DFT results

formula	space group	case	theory	remark	result
In7Pd2Ca	I4/mmm, tetragonal	-	r2SCAN	-	electronic density of states at the Fermi level N(EF) 0.31 per eV per atom
Mn6TaO12	R-3	-	r2SCAN+U	-	manganese 3d occupation number per atom 4.9; EF-referenced center of mass of the occupied Mn 3d partial DOS -4.03 eV; tantalum 5d occupation number per atom 2.3; EF-referenced center of mass of the occupied Ta 5d partial DOS -4.90 eV; oxygen 2p occupation number per atom 5.0; EF-referenced center of mass of the occupied O 2p partial DOS -3.79 eV
Zr2SrN3	Immm, orthorhombic	-	r2SCAN	-	average interband contribution to Im(ε) in the 800–2500 nm range 6.2
Ru2TiAl	P4/mmm	-	r2SCAN	-	first-neighbor distance r(Ru–Al) 2.62 angstrom; first-neighbor distance r(Ru–Ti) 2.62 angstrom
brannerite-type V2MgO6	-	-	r2SCAN	-	elastic constant C11 118 GPa; elastic constant C12 85.5 GPa; elastic constant C13 22.8 GPa; elastic constant C22 211 GPa; elastic constant C23 76.2 GPa; elastic constant C33 85.6 GPa
MoCs2Br2F4	I4/mmm, tetragonal	-	r2SCAN+U+rVV10 shifted to the HSE06 gap	-	calculated absorption onset energy minus bandgap 1.70 eV; direct absorption edge (α = 10 μm⁻¹) 4.99 eV; α_direct at λ = 589 nm 0.00 per μm; ideal PCE at 0.5 μm absorber thickness (direct transitions only) 0.2 %
Au3Pt2Pd2	C2/m, monoclinic	-	r2SCAN	-	palladium 4d occupation number per atom 9.3; EF-referenced center of mass of the occupied Pd 4d partial DOS -2.30 eV; platinum 5d occupation number per atom 9.1; EF-referenced center of mass of the occupied Pt 5d partial DOS -2.65 eV; gold 5d occupation number per atom 9.7; EF-referenced center of mass of the occupied Au 5d partial DOS -4.11 eV
K2Tl3InBr6	C2/m	-	r2SCAN+rVV10	-	Vzz at the K nucleus -0.063 ×10²¹ V/m²; K-site field-gradient asymmetry parameter 0.58; magnitude of the K quadrupole coupling constant 0.092 MHz; K NQR frequency ν_NQR (highest line) 0.049 MHz; Vzz at the In nucleus 0.40 ×10²¹ V/m²; In-site field-gradient asymmetry parameter 0.43
KDy(C2O4)(SO4)·H2O	P21/c	-	r2SCAN+rVV10	4f levels left out	energy above the hull (EAH) 14 meV per atom; crystallographic density Dx 3.68 g cm⁻³
AlIr2TaY	I-4m2, tetragonal	193Ir Mössbauer effect	r2SCAN	-	isomer shift at Ir nuclei with respect to a metallic Ir absorber 2.19 mm/s
Zn5LiF12	Cmmm, orthorhombic	-	HSE06	-	calculated Eg (one spin channel) 6.97 eV
SnMgYb	P-62m, hexagonal	-	r2SCAN	-	⟨V_Bader⟩(Yb) 19.4 Å^3; ⟨V_Bader⟩(Mg) 8.5 Å^3; ⟨V_Bader⟩(Sn) 49.6 Å^3